Computed values

K8Ni2Mo3O16 [C2] | r²SCAN+U | formation energy per atom -1.89 eV per atom
SrPt2Zn2 [No. 139], treated as non-magnetic | DFT (r2SCAN) | formation energy per atom -0.75 eV per atom